First-principles data

ordered Si0.5Ge0.25Sn0.25 in No. 156, neutral silicon vacancy defect (next to 1 Ge and 3 Sn), 36 atoms per supercell by hybrid DFT (HSE06) (remark: doubtful) => net spin moment of the cell 0.000 μB
Ba2SrTi3O9 (barium strontium titanium oxide) in No. 156 by MACE-MPA-0 (machine-learned potential) => volume 13.1 Å³/atom
BiSbTe3 in No. 160, 2D sheet, 2L by r2SCAN+rVV10 => mean electron effective mass 0.11 m_e
α-As2Te3 in C2/m, sheet, 2 layers by r2SCAN+D3(BJ) => electron affinity 4.20 eV